We ran r²SCAN+U on Ni2O3 [R-3c] and found that its largest atom-resolved magnetic moment is 1.17 μ_B, its saturation magnetic polarisation J<sub>s</sub> is 0.51 T, its magnitude of the spin polarisation of the Fermi-level density of states is 100 % and its lowest energy among non-FM spin configurations, referenced to FM is 47.6 meV per magnetic atom.

When orthorhombic K-Ag-Bi compound K<sub>2</sub>AgBi [No. 63] is calculated with r²SCAN+rVV10, the shear modulus μ is 9 GPa and the elastic modulus is 24 GPa.

We ran r²SCAN+rVV10 on trigonal CrSeCl [No. 164] and found that its net magnetization is 1.0 μB/atom.

When rhombohedral P<sub>8</sub>S<sub>19</sub> [No. 146] (element: S) is calculated with r²SCAN+D4, the S EFG V<sub>zz</sub> is -25.40 10²¹ V/m², the S quadrupolar asymmetry parameter η<sub>Q</sub> is 0.65, the quadrupole coupling of ³³S is 42.63 MHz and the quadrupole resonance frequency of ³³S is 23.04 MHz.

We ran r²SCAN+rVV10 on trigonal gallium hafnium sulfide Ga<sub>2</sub>HfS<sub>4</sub> [No. 156] and found that its calculated electronic band gap is 0.9 eV.

We ran r²SCAN+rVV10 on Cs2Rb3AgAu4 [R-3m] and found that its volume is 35 Å3/atom.

When monoclinic NaRe<sub>3</sub>O<sub>2</sub>N<sub>4</sub> [No. 15] is calculated with r2SCAN, the volume is 13 Å3/atom.

We ran PBE on monoclinic Na<sub>3</sub>YBr<sub>6</sub> and found that its E<sub>f</sub> is -1.7 eV per atom.

We ran r²SCAN+U on monoclinic aluminum chromium oxide AlCrO<sub>3</sub> [No. 12] and found that its calculated minimum direct energy gap is 3.52 eV.

When BaMn2P2 [I4/mmm] is calculated with r²SCAN+rVV10, the incompressibility is 57 GPa.

When triclinic thallium gold telluride Tl<sub>4</sub>Au<sub>5</sub>Te<sub>4</sub> [No. 2] is calculated with PBEsol, the E<sub>f</sub> is -0.1 eV per atom.

We ran r²SCAN+rVV10 on monoclinic KMnSbF<sub>6</sub> [No. 12] (remark: the magnetic order is undecided) and found that its net magnetization is 0.6 μB/atom.

When MoSCl [P-1] (gap: HSE06, wavelength: 589, thickness: 500) is calculated with r²SCAN with independent particles and HSE06's gap, the IPA optical dielectric constant is 9.86.

When trigonal AlSiSe<sub>3</sub> [No. 162] is calculated with HSE06, the calculated electronic band gap is 2.5 eV.

We ran the learned potential PET-MAD, at its own relaxed structure and not DFT's on CsAuCl2 [Amm2] and found that its volume after relaxation with a machine-learning potential only is 33.59 Å3/atom, its MLIP formation energy of the MLIP-relaxed structure is -1.268 eV per atom and its energy above the hull after geometry optimization with a machine-learning force field alone is 96 meV per atom.

When hexagonal AlBS<sub>3</sub> [No. 169] is calculated with HSEsol, the net magnetization is 0.0 μB/atom.

We ran HSE06 on trigonal cesium thallium bismuth telluride CsTl<sub>2</sub>Bi<sub>3</sub>Te<sub>6</sub> [No. 164] and found that its calculated minimum direct energy gap is 0.86 eV.

When trigonal mercury rhenium chloride HgReCl<sub>6</sub> [No. 163] is calculated with r²SCAN+rVV10, the net magnetization is 0.0 μB/atom.

We ran r2SCAN on orthorhombic magnesium rhenium oxide Mg<sub>2</sub>ReO<sub>4</sub> [No. 44] and found that its net magnetization is 0.0 μB/atom.

We ran r²SCAN+rVV10 on Tl2TeBr6 [I4/m] and found that its E<sub>f</sub> is -0.7 eV per atom.

When rucklidgeite (PbBi<sub>2</sub>Te<sub>4</sub>) is calculated with rev-vdW-DF2, the volume is 34 Å3/atom.

When cubic lanthanum copper antimonide La<sub>3</sub>Cu<sub>3</sub>Sb<sub>4</sub> [No. 220] is calculated with PBE, the volume is 24 Å3/atom.

We ran r2SCAN on Mo7O(P2O7)6 [Cm] (remark: the magnetic order is undecided) and found that its net magnetization is 0.1 μB/atom.

We ran HSE06 on K2HgSnTe4 [I-42m] and found that its calculated minimum direct energy gap is 1.36 eV.